Within LDA, vacancy-compensated Nd-doped Pca2₁ HfO2, Nd on 6.25% of cation sites and vacancies on 1.56% of O sites ((001) film, 0% biaxial strain, one Hf30Nd2O63 SQS) (remark: not checked against measurements) is found to have an average low-frequency dielectric constant at constant strain of 21.7, a static dielectric constant perpendicular to the film plane at constant strain of 22.3, a tr(ε_∞)/3 of 5.12, a long-axis (a) static dielectric constant, strain-clamped of 19.3, an ε_22^S (static) of 23.4 and a clamped static relative permittivity along the polar axis c of 22.3. Within LDA, perovskite SrHfO3 with 1 Zn for Hf and 2 Nb for Hf in 8 formula units (lowest arrangement found, stress-free, space group P-1, pseudocubic axes a ≤ b ≤ c, single domain at 0 K and fixed strain) (remark: the same calculation in r2SCAN+rVV10 missed its lab check) is found to have an isotropic average of the static dielectric tensor of 36.1, a static κ along the a axis of 36.3, an ε_b(0) of 37.4 and a zero-frequency relative permittivity for E ∥ c of 34.7. tetragonal (P42/nmc) Hf0.5Zr0.5O2 with Sn on 6.25% of the cation sites (clamped to the polar phase's (111) plane at +2% biaxial strain, in its own lowest orientation, one quasi-random Hf15Zr15Sn2O64 cell) was studied in GGA-PBEsol (remark: the same calculation in r2SCAN+rVV10 missed its lab check; the tetragonal cell is distorted, and is tetragonal only on average), where its average low-frequency dielectric constant at constant strain equals 42.6, its zero-frequency out-of-plane permittivity, strain-clamped, with the fourfold axis roughly 55° from the film normal equals 28.4, its smallest eigenvalue of the static ε_r tensor at zero strain change equals 18.8, its ε_2^S (static, ε_1^S ≤ ε_2^S ≤ ε_3^S, principal values) equals 34.3 and its ε_max^S (static, largest principal value) equals 74.8. Within GGA-PBEsol, polar orthorhombic (Pca21) HfO2 with Ca on 6.25% of the cation sites and W on 6.25% of the cation sites (stress-free, one quasi-random Hf28Ca2W2O64 cell) is found to have an average low-frequency dielectric constant at constant strain of 23.9, a long-axis (a) static dielectric constant, strain-clamped of 21.1, an ε_22^S (static) of 26.4 and a clamped static relative permittivity along the polar axis c of 24.0. perovskite BaTiO3:Ca,Zr (2 Ca_Ba + 2 Zr_Ti per 8 f.u.) (one quasirandom supercell, unstressed, monoclinic Cm, pseudocubic a ≤ b ≤ c, single domain at T = 0 K under constant strain) was studied in r²SCAN+rVV10 with PBEsol's Born charges and ε∞ (remark: this method missed its lab check; functionals disagree over twofold along one direction; the cell is polar, so this may be a frozen ferroelectric's response; its symmetry isn't settled), where its isotropic average of the static dielectric tensor equals 47.8, its static κ along the a axis equals 58.5, its ε_b(0) equals 58.5 and its zero-frequency relative permittivity for E ∥ c equals 26.4. Within LDA, the tetragonal phase of ZrO2 (space group P42/nmc) with N and Cl substituted on 3.12% and 3.12% of the anion sites, respectively (unstrained Zr32O60N2Cl2 supercell) (remark: the same calculation in r2SCAN+rVV10 missed its lab check; the tetragonal cell is distorted, and is tetragonal only on average; linear only in small fields; functionals disagree widely) is found to have an average low-frequency dielectric constant at constant strain of 50.7, a smallest eigenvalue of the static ε_r tensor at zero strain change of 21.5, an ε_2^S (static, ε_1^S ≤ ε_2^S ≤ ε_3^S, principal values) of 53.2 and an ε_max^S (static, largest principal value) of 77.4. vacancy-compensated K-doped Pca2₁ HfO2, K on 6.25% of cation sites and vacancies on 4.69% of O sites (relaxed lattice parameters and positions (zero stress), one Hf30K2O61 SQS, no configurational averaging) was studied in r²SCAN+rVV10 (remark: the polar phase is strongly distorted), where its average low-frequency dielectric constant at constant strain equals 22.0, its long-axis (a) static dielectric constant, strain-clamped equals 20.2, its ε_22^S (static) equals 22.1 and its clamped static relative permittivity along the polar axis c equals 23.7. m-phase HfO2 (P21/c) containing barium at 3.12% and tantalum at 6.25% of all cations (relaxed lattice parameters and positions (zero stress), one Hf29Ta2BaO64 SQS, no configurational averaging) was studied in r²SCAN, where its average low-frequency dielectric constant at constant strain equals 19.2, its smallest eigenvalue of the static ε_r tensor at zero strain change equals 15.4, its ε_2^S (static, ε_1^S ≤ ε_2^S ≤ ε_3^S, principal values) equals 20.2 and its ε_max^S (static, largest principal value) equals 21.8. Ca-substituted m-phase ZrO2 (P21/c) with a Ca cation fraction of 6.25% and a compensating O-vacancy fraction of 3.12% (coherent with the (001) plane of the polar phase at +2% biaxial strain, in its own most stable orientation, one SQS supercell (Zr30Ca2O62)) was studied in GGA-PBEsol (remark: not checked against measurements), where its average low-frequency dielectric constant at constant strain equals 20.0, its static relative permittivity perpendicular to the film, strain fixed, long and twofold axes in-plane equals 22.2, its tr(ε_∞)/3 equals 5.14, its smallest eigenvalue of the static ε_r tensor at zero strain change equals 17.1, its ε_2^S (static, ε_1^S ≤ ε_2^S ≤ ε_3^S, principal values) equals 20.7 and its ε_max^S (static, largest principal value) equals 22.2. Ge- and Ti-codoped o-ZrO2 (Pca2₁), Ge at 6.25% and Ti at 6.25% of the cation sublattice (relaxed lattice parameters and positions (zero stress), one Zr28Ge2Ti2O64 SQS, no configurational averaging) was studied in r²SCAN (remark: the polar phase is strongly distorted; linear only in small fields), where its average low-frequency dielectric constant at constant strain equals 33.3, its long-axis (a) static dielectric constant, strain-clamped equals 20.8, its ε_22^S (static) equals 35.4 and its clamped static relative permittivity along the polar axis c equals 43.7. Within r²SCAN, charge-compensated Be-doped tetragonal HfO2 (P42/nmc) with Be on 3.12% of cation sites and vacancies on 1.56% of O sites (coherent with the (111) plane of the polar phase at -2% biaxial strain, in its own most stable orientation, one SQS supercell (Hf31BeO63)) (remark: the same calculation in r2SCAN+rVV10 missed its lab check; the tetragonal cell is distorted, and is tetragonal only on average) is found to have an average low-frequency dielectric constant at constant strain of 28.0, a zero-frequency out-of-plane permittivity, strain-clamped, with the fourfold axis roughly 55° from the film normal of 29.8, a smallest eigenvalue of the static ε_r tensor at zero strain change of 19.0, an ε_2^S (static, ε_1^S ≤ ε_2^S ≤ ε_3^S, principal values) of 32.4 and an ε_max^S (static, largest principal value) of 32.7. Within LDA, rutile-type TiO2 with 1 substitutional In on the Ti sublattice and 1 interstitial Li per 16-formula-unit cell (most stable of the configurations considered, sp. gr. P1, a ≤ b (ideal rutile axes), single domain at 0 K, cell fixed at its stress-free shape and volume) (remark: the same calculation in r2SCAN+rVV10 missed its lab check; the rutile cell can't hold a distortion that may lower it; undoped rutile TiO2 comes out much too soft) is found to have an isotropic average of the static dielectric tensor of 138, a static κ along the a axis of 113, an ε_b(0) of 127 and a zero-frequency relative permittivity for E ∥ c of 175.